First-principles data

crystal & symmetry & theory & remark & mixing energy relative to Rb2MnHgF6 and Cs2MnHgF6 in the Fm-3m structure [meV atom⁻¹] \\
\hline
cubic CsRbMnHgF6 & F-43m & PET-OMat-S (machine-learned potential) & doubtful: the cell and its end members may not have kept one structure & -27.59 \\